Relaxed structures from a DFT study of a Ga vacancy near the interface of Al2O3 on As-terminated In0.5Ga0.5As(001)

They can include metastable forms and reference structures, such as a clean host or a free molecule. Learned potentials proposed many of the starting structures, and made any amorphous part.

A periodic cell (Al58As56Ga23H4In24O81, charge +1), relaxed in r2SCAN:
246
Lattice="11.849 0 0 0 11.7451 0 -0.5169 -0.4714 31.2563" pbc="T T T"
As 0.914 0.728 0.208
As 4.132 4.714 0.218
As 8.092 7.73 0.249
As 7.952 2.064 0.252
As 10.607 4.809 0.42
H 5.242 5.728 0.448
As 0.63 6.475 0.526
As 3.43 9.329 0.624
As 9.565 9.688 0.662
In 11.768 2.727 1.579
In 5.746 8.707 1.578
Ga 2.607 11.441 1.612
In 5.689 2.915 1.706
Ga 8.49 -0.012 1.775
Ga 2.59 5.695 1.923
Ga 8.964 5.924 1.872
In 11.645 8.586 1.914
As 4.052 1.288 3.037
As 10.045 1.368 3.143
As 7.341 4.401 3.139
As 4.134 7.178 3.213
As 7.205 10.159 3.237
As 1.372 4.096 3.32
As 1.347 10.117 3.325
As 10.079 7.268 3.544
Ga 8.637 2.812 4.606
Ga 2.789 2.708 4.713
In 5.652 5.692 4.724
Ga 2.747 8.62 4.707
In 5.594 11.644 4.668
In 11.531 11.589 4.704
In 11.663 5.619 4.801
Ga 8.591 8.732 4.803
As 7.257 1.345 6.114
As 1.352 1.274 6.168
As 4.095 4.195 6.217
As 9.959 4.213 6.195
As 1.382 7.17 6.206
As 7.214 7.211 6.201
As 4.057 10.137 6.18
As 9.97 10.164 6.252
Ga 8.588 -0.104 7.649
In 11.593 2.749 7.638
Ga 8.596 5.729 7.636
In 5.691 2.747 7.684
Ga 2.711 5.696 7.657
In 11.588 8.628 7.663
In 5.636 8.682 7.685
Ga 2.685 11.563 7.664
As 4.062 1.278 9.144
As 9.963 1.323 9.131
As 1.316 4.245 9.117
As 7.245 4.275 9.141
As 4.04 7.184 9.138
As 9.95 7.182 9.136
As 7.235 10.17 9.141
As 1.325 10.105 9.154
Ga 2.696 2.783 10.562
Ga 8.61 2.804 10.586
In 5.614 5.721 10.613
In 11.504 5.654 10.592
Ga 2.678 8.627 10.629
Ga 8.581 8.68 10.598
In 11.556 11.584 10.588
In 5.647 -0.158 10.669
As 1.286 1.374 12.028
As 1.267 7.108 12.041
As 7.225 1.404 12.104
As 4.045 4.21 12.095
As 9.927 4.203 12.141
As 7.186 7.212 12.073
As 4.072 10.078 12.127
As 9.954 10.149 12.075
Ga 2.635 -0.123 13.421
Ga 8.624 -0.048 13.515
Ga 2.635 5.66 13.513
Ga 8.476 5.685 13.517
In 11.528 8.594 13.483
In 11.544 2.731 13.617
In 5.723 2.912 13.666
In 5.624 8.586 13.69
As 1.29 10.164 14.811
As 9.855 7.118 14.9
As 7.286 10.253 14.941
As 4.038 1.333 14.987
As 3.931 7.012 15.047
As 9.973 1.322 15.166
As 1.272 4.184 15.163
As 7.113 4.476 15.275
Ga 2.754 8.814 16.276
Ga 8.619 8.706 16.36
In 5.544 -0.238 16.491
Ga 8.589 2.934 16.51
In 11.434 5.779 16.504
In 11.525 11.383 16.527
As 2.631 2.529 16.68
In 5.093 5.524 16.99
As 6.419 7.886 17.505
As 0.656 7.953 17.533
As 1.956 0.382 17.641
H 8.277 0.33 17.799
As 7.219 1.406 17.857
As 4.554 9.537 17.905
As 10.511 9.4 17.952
As 10.005 4.466 18.262
Al 3.182 4.051 19.034
H 0.956 7.641 18.984
O 1.544 4.686 19.587
O 9.69 -0.162 19.686
Al -0.04 3.798 19.812
O 6.969 5.903 19.774
Al 1.669 1.077 19.927
O 0.109 2.012 19.893
Al 6.985 7.883 19.857
O 2.97 2.484 20.043
Al 8.712 5.737 19.951
O 7.029 9.667 20.122
O 4.619 0.342 20.341
Al 7.517 1.789 20.287
Al 10.498 1.122 20.45
O 3.942 5.144 20.363
O 8.84 7.515 20.355
O 9.206 2.381 20.502
Al 8.438 10.709 20.456
O 6.08 2.821 20.67
Al 5.749 10.848 20.674
Al 4.499 1.961 20.756
Al 5.553 5.772 20.797
Al 2.256 5.814 20.903
O 7.241 0.183 21
O 5.548 7.538 21.05
O 1.276 -0.056 21.206
O 2.752 7.493 21.334
O 0.484 6.402 21.484
O 11.256 3.885 21.554
O 8.818 5.004 21.591
Al 9.938 8.274 21.6
O -0.198 8.918 21.75
O 9.236 9.906 21.816
Al 9.404 3.373 21.986
Al 4.229 8.328 21.975
O 4.84 10.039 22.02
O 10.611 0.8 22.228
Al 1.191 7.866 22.278
Al 0.761 10.441 22.281
O 4.341 2.716 22.427
Al 6.172 3.375 22.421
O 2.086 4.817 22.419
O 6.28 5.165 22.351
O 7.812 2.592 22.563
Al 0.271 5.05 22.571
Al 7.972 5.944 22.891
O 9.364 7.203 22.942
O 2.046 9.415 22.935
Al 2.794 3.364 22.984
Al 9.817 10.886 23.161
Al -0.363 1.915 23.303
O 1.316 2.518 23.365
O 10.144 3.046 23.642
Al 4.851 11.005 23.566
O 5.936 0.802 23.676
O 4.177 7.735 23.686
O -0.35 10.739 23.74
Al 7.532 1.509 23.948
O 8.55 0.066 23.954
O 1.306 7.329 23.997
O 3.598 0.543 24.13
O 7.158 7.125 24.169
O 6.123 3.192 24.256
O -0.326 5.202 24.269
O 8.348 4.884 24.358
O 6.21 10.084 24.367
Al 4.705 1.945 24.472
Al 2.653 8.593 24.504
O 9.137 9.486 24.482
Al 8.884 7.763 24.573
O 3.329 3.351 24.698
Al 5.474 7.223 24.761
O 3.833 9.987 24.824
Al 10.014 4.348 24.875
Al 7.806 10.499 24.943
O -0.002 1.393 24.972
Al 6.731 4.626 25.101
Al -0.093 -0.304 25.343
Al 1.526 2.369 25.276
O 5.194 5.525 25.277
Al 0.861 6.171 25.264
Al 3.078 -0.295 25.67
O 7.943 1.686 25.757
Al 3.691 4.675 25.872
O 2.497 5.895 25.91
O 9.633 6.985 25.905
O 1.404 10.747 25.892
Al 5.403 9.879 25.979
O 2.516 1.301 26.298
O 5.012 1.962 26.27
O 0.99 3.648 26.29
O 5.401 8.122 26.297
O 2.278 8.435 26.262
O 10.36 0.035 26.44
O 9.905 3.481 26.413
Al 9.584 1.679 26.554
O 7.201 10.282 26.579
O 6.858 4.08 26.745
Al 6.625 2.314 26.776
O 0.337 6.743 26.855
O 4.469 11.108 26.877
Al 10.621 7.561 27.224
O 11.192 9.261 27.232
Al 1.186 9.556 27.298
Al 2.176 6.986 27.449
O 3.574 3.867 27.474
Al 3.548 2.045 27.558
Al 1.131 3.656 28.017
Al 5.25 7.626 28.029
Al 10.685 10.838 27.965
O 3.878 6.52 28.204
Al 7.763 10.016 28.246
O 9.43 1.932 28.325
Al 9.734 3.711 28.275
Al 6.796 4.846 28.342
O 8.472 8.454 28.339
O 0.529 11.139 28.34
O 6.96 2.022 28.439
O 6.631 6.583 28.401
O 1.91 2.137 28.64
O 1.826 8.454 28.616
Al 4.804 11.212 28.649
O -0.468 4.1 28.714
O 8.508 4.917 28.736
O 1.708 5.313 28.7
O 9.116 11.115 28.715
O 10.392 6.756 28.814
O 4.741 9.153 28.784
O 4.515 1.336 28.901
Al 3.661 4.905 28.997
O 6.605 11.159 28.999
Al 8.482 6.856 29.086
Al 8.058 0.798 29.211
O 5.476 4.103 29.235
O 3.027 11.045 29.194
Al 1.595 0.456 29.355
Al -0.058 5.732 29.375
Al 3.092 9.277 29.577
Al 5.724 2.355 29.713
H 9.483 9.445 30.496

A periodic cell (Al58As56Ga23H4In24O81, charge +2, net moment 1 μB), relaxed in r2SCAN:
246
Lattice="11.849 0 0 0 11.7451 0 -0.5169 -0.4714 31.2563" pbc="T T T"
As 0.919 0.752 0.231
As 7.939 2.071 0.233
As 4.127 4.707 0.202
As 8.138 7.727 0.264
As 10.637 4.863 0.401
H 5.215 5.753 0.394
As 0.657 6.526 0.457
As 9.582 9.717 0.637
As 3.97 9.93 0.653
In 11.788 2.792 1.56
Ga 8.518 0.032 1.746
In 5.736 2.985 1.67
In 5.965 8.645 1.693
Ga 2.602 11.675 1.748
Ga 2.575 5.7 1.859
Ga 9.022 5.961 1.889
In 11.665 8.623 1.868
As 4.131 1.409 3.09
As 10.069 1.431 3.104
As 7.384 4.458 3.113
As 4.099 7.254 3.113
As 1.389 4.153 3.313
As 1.392 10.145 3.278
As 7.297 10.234 3.285
As 10.137 7.33 3.537
Ga 8.684 2.877 4.59
In 5.705 5.801 4.646
In 11.583 11.669 4.649
In 5.647 -0.044 4.689
Ga 2.839 2.812 4.716
Ga 2.791 8.695 4.696
In 11.705 5.687 4.803
Ga 8.679 8.808 4.818
As 1.403 1.349 6.12
As 7.318 1.418 6.097
As 4.163 4.31 6.161
As 10 4.277 6.181
As 1.439 7.238 6.184
As 7.262 7.285 6.159
As 4.106 10.187 6.168
As 10.059 10.248 6.229
Ga 2.72 -0.108 7.62
Ga 8.659 -0.031 7.62
In 11.661 2.824 7.61
In 5.762 2.86 7.637
Ga 2.773 5.76 7.624
Ga 8.636 5.804 7.613
In 11.653 8.711 7.647
In 5.702 8.739 7.673
As 4.125 1.365 9.057
As 10.031 1.402 9.09
As 1.389 4.318 9.086
As 7.292 4.362 9.131
As 4.103 7.221 9.1
As 10.001 7.262 9.088
As 1.37 10.21 9.121
As 7.313 10.238 9.097
Ga 2.773 2.826 10.506
Ga 8.7 2.898 10.541
In 11.575 5.754 10.543
Ga 2.718 8.679 10.526
In 5.71 -0.062 10.574
In 11.59 -0.071 10.586
In 5.648 5.777 10.636
Ga 8.65 8.757 10.577
As 7.34 1.424 12.029
As 1.333 1.501 12.02
As 1.303 7.26 11.967
As 7.246 7.296 12.037
As 4.181 10.09 11.984
As 4.001 4.281 12.12
As 10.052 4.263 12.074
As 10 10.235 12.076
Ga 2.461 11.392 13.046
In 5.97 3.147 13.394
Ga 8.649 5.802 13.405
Ga 2.479 5.763 13.525
In 11.588 8.703 13.497
Ga 8.717 0.034 13.572
In -0.143 2.975 13.717
In 5.716 8.691 13.681
As 1.399 10.27 14.845
As 3.942 7.138 14.912
As 9.876 7.262 14.889
As 7.25 10.424 14.964
As 7.365 4.473 15.137
As 10.139 1.419 15.152
As 1.444 4.354 15.231
As 3.418 1.644 16.33
Ga 2.822 8.852 16.328
Ga 8.66 8.872 16.329
In 11.489 5.846 16.389
In 5.4 5.657 16.53
In -0.116 -0.16 16.631
In 5.481 -0.08 16.584
Ga 8.745 2.943 16.565
As 6.522 7.92 17.496
As 0.685 8.02 17.478
H 8.46 0.288 17.717
As 7.385 1.35 17.831
As 4.597 3.294 17.757
As 2.202 0.162 17.898
As 4.617 9.52 17.925
As 10.585 9.527 17.905
As 10.021 4.537 18.22
H 1.018 7.746 18.93
Al 2.998 3.89 19.377
O 9.637 -0.264 19.75
O 1.418 4.629 19.712
Al -0.151 3.71 19.835
O 6.89 5.861 19.795
O 0.05 1.917 19.906
Al 6.93 7.82 19.889
Al 8.643 5.68 19.956
Al 1.626 1.013 20.094
Al 7.517 1.718 20.25
O 6.966 9.596 20.162
O 4.574 0.328 20.297
O 8.786 7.455 20.383
Al 10.454 1.021 20.497
O 9.195 2.313 20.524
O 3.85 5.12 20.453
Al 8.365 10.638 20.515
O 2.774 2.441 20.556
Al 5.669 10.8 20.644
Al 4.528 1.945 20.73
O 6.126 2.774 20.703
Al 5.491 5.718 20.85
O 7.17 0.133 20.991
Al 2.159 5.806 20.992
O 5.478 7.484 21.078
O 1.163 -0.145 21.295
O 2.667 7.474 21.395
O 11.185 3.823 21.572
O 8.762 4.932 21.587
O 0.417 6.353 21.576
Al 9.872 8.206 21.643
O -0.275 8.852 21.832
O 9.159 9.83 21.873
Al 9.369 3.305 22.009
Al 4.166 8.289 22.002
O 4.76 10.008 22.015
O 10.542 0.707 22.276
O 6.25 5.106 22.387
Al 1.113 7.809 22.379
Al 0.677 10.36 22.368
O 4.416 2.634 22.473
Al 6.192 3.307 22.45
O 2.034 4.74 22.464
O 7.814 2.521 22.619
Al 0.225 4.953 22.607
Al 2.748 3.196 22.799
Al 7.94 5.873 22.902
O 9.31 7.129 22.974
O 1.964 9.356 23.027
Al 9.763 10.808 23.213
Al 11.437 1.82 23.331
O 1.263 2.413 23.317
Al 4.811 10.945 23.576
O 5.912 0.716 23.736
O 10.122 2.973 23.665
O 4.125 7.69 23.713
O 11.436 10.682 23.818
O 8.499 -0.014 23.999
Al 7.502 1.442 23.989
O 3.554 0.484 24.12
O 1.259 7.259 24.09
O 7.114 7.033 24.214
O 6.128 3.125 24.298
O -0.372 5.132 24.298
Al 4.664 1.903 24.431
O 8.331 4.824 24.366
O 6.152 9.976 24.368
O 9.078 9.404 24.53
O 3.253 3.274 24.623
Al 8.832 7.682 24.606
Al 2.603 8.528 24.565
Al 5.422 7.162 24.774
Al 9.979 4.273 24.883
O 3.781 9.935 24.855
O -0.018 1.363 25.011
Al 7.736 10.416 24.954
Al 6.702 4.598 25.095
Al 1.533 2.355 25.218
O 5.144 5.457 25.265
Al 0.842 6.035 25.317
Al -0.114 -0.329 25.392
Al 3.035 -0.332 25.672
O 7.924 1.634 25.786
Al 3.639 4.59 25.808
O 2.503 5.866 25.941
O 9.595 6.92 25.941
Al 5.339 9.82 25.987
O 1.37 10.706 25.953
O 0.994 3.659 26.239
O 2.472 1.269 26.283
O 4.963 1.927 26.256
O 5.353 8.061 26.314
O 2.253 8.4 26.342
O 9.882 3.426 26.431
O 10.336 -0.006 26.477
Al 9.555 1.631 26.577
O 7.125 10.241 26.593
Al 6.582 2.289 26.742
O 6.837 4.053 26.743
O 0.32 6.653 26.915
O 4.426 11.071 26.888
Al 10.61 7.506 27.219
O 11.166 9.203 27.265
O 3.541 3.819 27.445
Al 1.153 9.514 27.351
Al 3.523 2.001 27.524
Al 2.172 6.93 27.474
Al 1.113 3.619 27.977
Al 5.234 7.575 28.039
Al 10.634 10.779 27.983
Al 9.708 3.675 28.272
Al 6.772 4.795 28.341
O 3.858 6.488 28.254
Al 7.697 9.993 28.256
O 9.396 1.899 28.353
O 6.914 1.984 28.413
O 6.611 6.532 28.422
O 8.395 8.435 28.376
O 0.469 11.081 28.4
O 1.864 2.098 28.615
Al 4.767 11.195 28.646
O 11.362 4.074 28.682
O 1.705 5.254 28.695
O 1.786 8.392 28.699
O 9.063 11.082 28.722
O 8.48 4.871 28.755
O 10.341 6.728 28.813
O 4.714 9.1 28.797
O 4.46 1.302 28.902
Al 3.639 4.848 28.966
O 6.555 11.141 29.02
Al 8.446 6.818 29.057
Al 8.025 0.782 29.191
O 5.438 4.057 29.223
O 2.978 10.997 29.18
Al 1.558 0.432 29.341
Al -0.071 5.716 29.3
Al 3.077 9.237 29.558
Al 5.688 2.313 29.683
H 9.47 9.442 30.46

A periodic cell (Al58As56Ga23H4In24O81, charge +2, net moment 1 μB), relaxed in r2SCAN:
246
Lattice="11.849 0 0 0 11.7451 0 -0.5169 -0.4714 31.2563" pbc="T T T"
As 7.91 2.077 0.189
As 4.16 4.778 0.23
As 0.942 0.8 0.265
H 5.253 5.835 0.302
As 8.173 7.801 0.271
As 10.8 5.056 0.429
As 0.814 6.724 0.479
As 9.637 9.789 0.621
As 4.01 10.004 0.626
In 0.036 2.907 1.545
Ga 2.685 0.029 1.747
Ga 8.578 0.122 1.74
In 5.801 3.097 1.684
In 6.025 8.763 1.69
Ga 2.674 5.835 1.902
Ga 9.1 6.097 1.897
In 11.738 8.774 1.897
As 4.204 1.524 3.104
As 10.142 1.554 3.079
As 7.479 4.571 3.104
As 4.196 7.384 3.144
As 1.472 4.271 3.321
As 1.481 10.278 3.306
As 7.373 10.339 3.288
As 10.225 7.452 3.552
Ga 8.778 3 4.593
In 5.748 0.09 4.695
In 11.676 0.084 4.655
Ga 2.926 2.946 4.74
In 5.822 5.932 4.659
Ga 2.888 8.835 4.722
In -0.042 5.817 4.82
Ga 8.774 8.941 4.835
As 7.414 1.556 6.108
As 1.492 1.495 6.152
As 10.097 4.406 6.185
As 4.262 4.461 6.176
As 1.54 7.378 6.2
As 7.364 7.424 6.182
As 4.209 10.336 6.183
As 10.159 10.399 6.237
Ga 2.844 0.055 7.645
Ga 8.772 0.126 7.644
In -0.102 2.972 7.646
Ga 8.751 5.943 7.622
In 5.858 3.002 7.651
Ga 2.891 5.933 7.659
In -0.075 8.876 7.659
In 5.807 8.894 7.691
As 4.233 1.53 9.099
As 10.13 1.548 9.145
As 1.503 4.469 9.092
As 7.408 4.5 9.133
As 4.211 7.417 9.149
As 10.123 7.415 9.085
As 1.502 10.368 9.139
As 7.418 10.398 9.113
In -0.134 5.926 10.541
In -0.09 0.099 10.609
In 5.849 0.115 10.616
Ga 2.876 3.009 10.56
Ga 8.78 3.047 10.593
In 5.778 5.93 10.619
Ga 2.855 8.905 10.611
Ga 8.788 8.926 10.565
As 1.436 7.422 11.992
As 7.389 7.448 12.008
As 7.397 1.639 12.113
As 1.461 1.652 12.062
As 10.185 4.434 12.072
As 4.17 4.464 12.104
As 4.242 10.413 12.089
As 10.161 10.386 12.061
Ga 8.786 5.961 13.385
Ga 2.788 0.161 13.476
Ga 8.877 0.22 13.5
Ga 2.627 5.87 13.488
In -0.128 8.852 13.517
In 5.845 8.92 13.544
In 0.001 3.144 13.699
In 5.772 3.067 13.659
As 10.064 7.34 14.924
As 4.04 7.389 14.851
As 1.504 10.405 14.859
As 7.591 10.425 14.871
As 7.505 4.521 15.016
As 10.263 1.585 15.141
As 4.193 1.534 15.174
As 1.644 4.46 15.242
In 5.999 6.312 16.082
In 5.873 -0.08 16.371
In -0.169 5.924 16.419
Ga 2.942 9.049 16.361
Ga 8.985 9.019 16.368
In -0.011 -0.031 16.592
Ga 8.862 3.096 16.556
As 0.875 8.113 17.521
As 6.794 8.236 17.559
As 3.757 2.029 17.652
H 8.603 0.55 17.79
As 7.444 1.52 17.776
As 4.813 9.789 17.902
As 2.24 0.187 18.018
As 10.817 9.648 17.997
As 10.086 4.598 18.201
H 1.225 7.835 18.97
Al 2.851 3.673 19.276
O 1.33 4.487 19.666
O 6.851 5.782 19.693
O 9.506 11.376 19.74
Al -0.237 3.583 19.829
O -0.037 1.788 19.927
Al 8.61 5.607 19.926
Al 6.895 7.717 19.925
Al 1.539 0.879 20.201
Al 7.405 1.682 20.23
O 3.795 4.95 20.235
O 6.885 9.453 20.311
O 8.729 7.363 20.399
O 4.342 0.169 20.519
Al 10.344 0.906 20.488
O 9.116 2.23 20.482
Al 8.24 10.559 20.547
Al 5.511 10.648 20.579
O 2.685 2.356 20.65
O 5.947 2.694 20.65
Al 5.426 5.566 20.721
O 7.005 0.065 20.848
Al 4.408 1.79 20.861
Al 2.095 5.674 20.901
O 5.384 7.326 21.004
O 1.058 -0.234 21.418
O 2.618 7.325 21.361
O 0.356 6.232 21.514
O 11.105 3.718 21.562
O 8.679 4.838 21.552
Al 9.796 8.123 21.664
O -0.347 8.722 21.856
O 9.098 9.756 21.876
Al 9.285 3.21 21.978
Al 4.111 8.125 21.992
O 4.674 9.833 22.007
O 10.425 0.607 22.27
O 6.166 5.012 22.3
Al 6.099 3.232 22.427
O 1.996 4.647 22.395
Al 1.057 7.662 22.359
Al 0.589 10.217 22.423
O 7.697 2.397 22.523
O 4.347 2.548 22.528
Al 0.178 4.849 22.573
Al 2.656 3.096 22.767
Al 7.857 5.784 22.873
O 9.222 7.036 22.975
O 1.883 9.204 23.03
Al 9.677 10.73 23.223
Al 11.343 1.722 23.311
O 1.154 2.363 23.301
Al 4.712 10.826 23.54
O 10.001 2.854 23.638
O 5.82 0.617 23.715
O 4.053 7.56 23.709
O 11.342 10.582 23.841
O 8.391 -0.102 23.978
Al 7.402 1.366 23.961
O 3.465 0.383 24.096
O 1.208 7.086 24.061
O 7.028 6.918 24.205
O 6.09 3.03 24.277
O 8.255 4.722 24.322
O 11.404 5.009 24.255
Al 4.576 1.805 24.415
O 6.057 9.875 24.352
O 8.977 9.312 24.527
O 3.155 3.192 24.61
Al 8.745 7.587 24.611
Al 2.528 8.39 24.561
Al 9.902 4.172 24.842
Al 5.344 7.053 24.78
O 3.687 9.828 24.843
Al 7.634 10.329 24.94
O -0.099 1.284 24.995
Al 6.646 4.507 25.091
Al 1.447 2.293 25.201
O 5.079 5.344 25.256
Al 0.785 5.87 25.311
Al -0.191 11.341 25.399
Al 2.95 11.324 25.655
O 7.84 1.551 25.76
Al 3.57 4.494 25.805
O 2.454 5.783 25.945
O 9.506 6.82 25.944
Al 5.244 9.726 25.971
O 1.288 10.635 25.968
O 4.878 1.868 26.234
O 0.909 3.621 26.208
O 2.392 1.197 26.253
O 5.274 7.964 26.311
O 2.155 8.311 26.331
O 9.804 3.339 26.395
O 10.25 -0.092 26.464
Al 9.466 1.542 26.554
O 7.026 10.16 26.581
Al 6.502 2.21 26.721
O 6.789 3.975 26.74
O 0.251 6.553 26.87
O 4.346 10.996 26.863
Al 10.559 7.395 27.205
O 11.089 9.107 27.256
O 3.45 3.738 27.445
Al 1.073 9.432 27.352
Al 3.429 1.924 27.512
Al 2.073 6.844 27.473
Al 1.024 3.562 27.96
Al 5.15 7.49 28.042
Al 10.54 10.68 27.968
Al 9.62 3.599 28.225
Al 7.602 9.918 28.244
O 9.306 1.826 28.323
Al 6.701 4.718 28.345
O 3.769 6.411 28.254
O 6.824 1.886 28.384
O 6.533 6.455 28.449
O 8.311 8.366 28.362
O 0.36 11.002 28.415
O 1.768 2.023 28.575
Al 4.681 11.119 28.626
O 11.267 3.979 28.667
O 1.608 5.16 28.719
O 1.713 8.321 28.696
O 8.97 11.009 28.698
O 8.409 4.787 28.77
O 10.274 6.646 28.813
O 4.631 9.026 28.779
O 4.371 1.225 28.889
Al 3.545 4.776 28.969
O 6.466 11.066 29.017
Al 8.384 6.761 29.062
O 2.881 10.922 29.133
Al 7.946 0.71 29.171
O 5.359 3.965 29.196
Al 1.47 0.365 29.319
Al -0.212 5.585 29.421
Al 3 9.173 29.554
Al 5.613 2.229 29.66
H 9.546 9.483 30.445

A periodic cell (Al58As56Ga23H4In24O81, charge +3), relaxed in r2SCAN:
246
Lattice="11.849 0 0 0 11.7451 0 -0.5169 -0.4714 31.2563" pbc="T T T"
As 7.947 2.074 0.215
As 4.121 4.724 0.183
As 0.599 6.537 0.224
As 8.295 7.808 0.193
As 0.934 0.713 0.28
As 10.62 4.841 0.31
H 5.201 5.776 0.384
As 9.714 9.809 0.616
As 3.736 9.493 0.952
In 6.216 8.926 1.39
In 11.817 2.83 1.538
In 5.696 2.993 1.605
Ga 8.572 0.102 1.74
Ga 2.449 5.775 1.675
Ga 9.079 5.963 1.841
In 11.745 8.586 1.793
Ga 2.556 11.633 1.864
As 3.849 7.602 2.698
As 7.362 4.511 3.001
As 4.126 1.427 3.061
As 10.059 1.547 3.09
As 1.396 4.251 3.248
As 1.238 10.217 3.342
As 7.339 10.317 3.261
As 10.154 7.37 3.476
Ga 2.835 2.892 4.641
Ga 8.651 2.965 4.577
In 5.822 5.91 4.584
In 5.643 0.004 4.669
In 11.508 0.071 4.691
Ga 2.692 8.787 4.659
In 11.697 5.734 4.775
Ga 8.729 8.874 4.765
As 4.152 4.465 6.032
As 1.411 1.456 6.088
As 7.296 1.489 6.064
As 7.28 7.411 6.129
As 4.08 10.236 6.116
As 9.983 4.345 6.156
As 1.417 7.296 6.156
As 10.035 10.324 6.227
Ga 2.717 -0.031 7.58
Ga 8.627 0.039 7.615
In 11.651 2.899 7.601
In 5.744 2.981 7.564
Ga 2.766 5.846 7.597
Ga 8.632 5.871 7.598
In 11.651 8.787 7.63
In 5.674 8.825 7.654
As 4.119 1.466 8.992
As 10.02 1.464 9.065
As 1.387 4.396 9.055
As 7.276 4.435 9.097
As 4.098 7.29 9.076
As 9.99 7.339 9.06
As 1.368 10.292 9.088
As 7.287 10.309 9.083
In 5.686 0.032 10.544
Ga 2.764 2.893 10.481
Ga 8.686 2.959 10.517
In 11.565 5.826 10.524
Ga 2.709 8.754 10.502
In 11.577 -0.01 10.571
In 5.637 5.844 10.622
Ga 8.633 8.823 10.565
As 1.295 7.332 11.941
As 7.33 1.486 12.008
As 1.324 1.562 11.992
As 10.042 4.324 12.043
As 7.24 7.353 12.022
As 4.172 10.166 11.954
As 3.993 4.342 12.095
As 9.991 10.289 12.059
Ga 2.443 11.449 13.03
In 5.966 3.212 13.378
Ga 8.64 5.851 13.396
Ga 2.466 5.825 13.501
In 11.576 8.754 13.493
Ga 8.701 0.081 13.56
In -0.158 3.029 13.695
In 5.701 8.752 13.659
As 1.395 10.319 14.832
As 3.936 7.19 14.89
As 9.875 7.296 14.886
As 7.239 10.465 14.955
As 10.131 1.464 15.13
As 7.36 4.518 15.133
As 1.44 4.403 15.199
As 3.408 1.669 16.329
Ga 2.817 8.893 16.322
Ga 8.645 8.902 16.321
In 11.486 5.872 16.397
In 5.376 5.691 16.518
In -0.131 -0.12 16.616
In 5.471 -0.052 16.59
Ga 8.74 2.974 16.562
As 6.517 7.934 17.502
As 0.681 8.057 17.464
H 8.46 0.311 17.701
As 7.385 1.373 17.825
As 4.585 3.326 17.75
As 2.185 0.186 17.889
As 4.618 9.54 17.928
As 10.576 9.561 17.889
As 10.032 4.536 18.231
H 1.02 7.799 18.918
Al 2.994 3.88 19.399
O 9.614 -0.279 19.757
O 1.412 4.612 19.751
O 6.879 5.844 19.812
O 0.045 1.898 19.931
Al -0.155 3.693 19.869
Al 6.917 7.794 19.902
Al 8.635 5.659 19.968
Al 1.626 0.995 20.108
Al 7.512 1.699 20.248
O 6.949 9.567 20.184
O 4.544 0.296 20.315
O 8.782 7.434 20.381
Al 10.444 0.999 20.502
O 9.19 2.293 20.54
O 3.843 5.095 20.487
Al 8.346 10.614 20.521
O 2.777 2.425 20.573
Al 5.646 10.768 20.649
O 6.114 2.745 20.718
Al 4.521 1.91 20.756
Al 5.483 5.692 20.873
O 7.149 0.113 20.982
Al 2.149 5.775 21.037
O 5.463 7.457 21.105
O 1.17 -0.173 21.304
O 2.646 7.442 21.439
O 11.187 3.793 21.613
O 8.752 4.901 21.597
O 0.406 6.308 21.646
Al 9.863 8.18 21.645
O -0.279 8.82 21.837
O 9.153 9.806 21.875
Al 9.368 3.28 22.029
Al 4.148 8.255 22.032
O 4.744 9.975 22.031
O 10.54 0.671 22.283
O 6.243 5.072 22.411
Al 1.088 7.774 22.429
Al 0.684 10.324 22.368
O 4.415 2.587 22.5
Al 6.188 3.271 22.467
O 2.049 4.718 22.513
O 7.812 2.494 22.637
Al 0.237 4.903 22.675
Al 2.752 3.165 22.817
Al 7.932 5.833 22.916
O 9.286 7.099 22.968
O 1.96 9.322 23.055
Al 9.775 10.8 23.194
Al 11.444 1.789 23.333
O 1.263 2.393 23.323
Al 4.805 10.903 23.589
O 5.917 0.669 23.745
O 10.124 2.935 23.69
O 4.104 7.656 23.752
O 11.434 10.63 23.819
O 8.499 -0.056 23.994
Al 7.508 1.402 23.993
O 3.554 0.43 24.151
O 1.189 7.276 24.172
O 6.119 3.085 24.321
O 7.106 6.984 24.26
Al 4.666 1.85 24.442
O 8.323 4.787 24.385
O -0.368 5.091 24.371
O 6.138 9.925 24.382
O 9.076 9.364 24.548
O 3.253 3.21 24.649
Al 8.84 7.645 24.604
Al 2.583 8.503 24.6
Al 5.41 7.131 24.806
Al 9.967 4.232 24.91
O 3.783 9.889 24.893
Al 7.73 10.374 24.935
O 0.012 1.29 24.991
Al 6.678 4.573 25.101
Al 1.548 2.282 25.235
O 5.108 5.426 25.288
Al 0.753 6.076 25.418
Al -0.098 11.352 25.39
Al 3.033 11.351 25.707
O 7.953 1.594 25.783
Al 3.597 4.547 25.818
O 9.685 6.898 25.9
O 2.428 5.802 25.979
Al 5.338 9.786 26.01
O 1.373 10.625 25.972
O 2.479 1.195 26.321
O 4.987 1.808 26.262
O 1.007 3.53 26.304
O 5.359 8.032 26.361
O 2.252 8.324 26.385
O 10.398 -0.014 26.521
O 9.875 3.391 26.459
Al 9.573 1.601 26.593
O 7.131 10.229 26.588
Al 6.597 2.236 26.724
O 6.817 4.008 26.747
O 4.377 10.945 26.991
O 0.276 6.597 27.137
Al 10.382 7.631 27.313
O 11.197 9.21 27.326
O 3.599 3.735 27.434
Al 1.185 9.449 27.402
Al 3.566 1.918 27.53
Al 2.23 6.87 27.516
Al 1.137 3.502 28.029
Al 10.729 10.807 28.031
Al 5.241 7.526 28.075
O 8.562 8.354 28.159
Al 7.784 9.93 28.204
Al 9.723 3.633 28.306
Al 6.772 4.751 28.339
O 3.9 6.407 28.25
O 9.424 1.849 28.381
O 6.933 1.883 28.386
O 6.641 6.508 28.447
O 0.585 11.028 28.459
O 1.932 2.014 28.687
O -0.464 4.054 28.656
O 1.781 5.149 28.674
O 9.117 11.026 28.729
Al 4.799 11.079 28.736
O 8.47 4.816 28.755
O 10.269 6.683 28.823
O 1.843 8.328 28.755
O 4.49 1.204 28.92
Al -0.018 5.782 28.943
O 4.738 8.989 28.946
Al 3.657 4.761 28.951
Al 8.447 6.764 29.037
O 6.612 11.008 29.049
Al 8.057 0.719 29.192
O 5.465 3.985 29.23
Al 1.659 0.359 29.447
O 3.079 10.883 29.472
Al 5.723 2.239 29.657
Al 3.108 9.097 29.717
H 9.598 9.551 30.441
